Computed values

Zn2SnSe4 (I-42m), Sb substituting for Sn, 1 in 5 | DFT-PBEsol | substitutional energy 1.31 eV